Calculated properties

The F recoil in aluminum fluoride (α-AlF3 structure, bonded to 2 Al, 176-atom cell at 0 K, kicked along [0.7 0.3 -1 0.95], 28° from pointing at a bonded neighbour, on a line that passes 0.8 Å from the F atom 5.0 Å ahead, one trajectory after a recoil of 42.8 eV) was studied in HSE06 on r2SCAN geometries (remark: not checked against measurements), where its stored energy of the relaxed damage equals 5.56 eV.
Within r²SCAN, a recoiling Te atom in Sb2Te3 (tetradymite structure, bonded to 3 Sb, 140-atom cell at 0 K, at r2SCAN+rVV10's lattice, kicked along [0.93 -1 0.07 0.06], 19° from pointing at a bonded neighbour, on a line that passes 1.0 Å from the Sb atom 2.8 Å ahead, one trajectory after a recoil of 18.8 eV) (remark: not checked against measurements) is found to have a stored energy of the relaxed damage of 3.43 eV.
The As recoil in GaInAs2 (CuAu-ordered zinc blende structure, bonded to 2 Ga and 2 In, 144-atom cell at 0 K, kicked along [-1 0.25 0.08], 41° from pointing at a bonded neighbour, on a line that passes 1.6 Å from the Ga atom 1.9 Å ahead, one trajectory after a recoil of 17.2 eV) was studied in PBEsol on r2SCAN geometries (remark: not checked against measurements), where its stored energy of the relaxed damage equals 4.82 eV.
Within r2SCAN molecular dynamics, the B recoil in boron nitride (hexagonal BN structure, bonded to 3 N, 192-atom cell at 0 K, at r2SCAN+rVV10's lattice, kicked about 3° off [11-20], 33° from pointing at a bonded neighbour, on a line that passes 0.1 Å from the B atom 2.5 Å ahead) (remark: not checked against measurements) is found to have an excess energy of the relaxed damaged cell over the undamaged cell following a recoil of 81 eV of 11.16 eV and an excess energy of the relaxed damaged cell over the undamaged cell following a recoil of 88.7 eV of 17.05 eV.
Within r2SCAN molecular dynamics, a recoiling Ga atom in GaSb in F-43m (bonded to 4 Sb, 144-atom cell at 0 K, kicked along [-1 0.15 0.55], 46° from pointing at a bonded neighbour, on a line that passes 1.2 Å from the Sb atom 4.9 Å ahead) (remark: not checked against measurements) is found to have an excess energy of the relaxed damaged cell over the undamaged cell following a recoil of 27.1 eV of 6.65 eV and an excess energy of the relaxed damaged cell over the undamaged cell following a recoil of 29.7 eV of 6.21 eV.
The P recoil in indium phosphide in F-43m (bonded to 4 In, 144-atom cell at 0 K, kicked about 3° off [111], 68° from pointing at a bonded neighbour, on a line that passes 2.2 Å from the In atom 4.4 Å ahead) was studied in r2SCAN molecular dynamics (remark: not checked against measurements), where its excess energy of the relaxed damaged cell over the undamaged cell following a recoil of 9.09 eV equals 5.24 eV and its excess energy of the relaxed damaged cell over the undamaged cell following a recoil of 9.95 eV equals 3.78 eV.
Within PBEsol on r2SCAN geometries, the S recoil in tungsten disulfide (2H polytype, bonded to 3 W, 150-atom cell at 0 K, at r2SCAN+rVV10's lattice, kicked along [0.8 -1 0.2 -0.14], 60° from pointing at a bonded neighbour, on a line that passes 1.4 Å from the S atom 2.8 Å ahead, one trajectory after a recoil of 14.3 eV) (remark: not checked against measurements) is found to have a stored energy of the relaxed damage of 6.07 eV.
Within PBEsol on r2SCAN geometries, the Al recoil in aluminum arsenide in F-43m (bonded to 4 As, 144-atom cell at 0 K, kicked about 3° off [-1-1-1], 68° from pointing at a bonded neighbour, on a line that passes 2.1 Å from the As atom 4.2 Å ahead, one trajectory after a recoil of 9.09 eV) (remark: not checked against measurements) is found to have a stored energy of the relaxed damage of 4.61 eV.